[PET-OMat-S (machine-learned potential)] Si5C3 (P-43m), neutral native silicon interstitial, 32-atom cell, C-rich: defect formation energy = 3.0 eV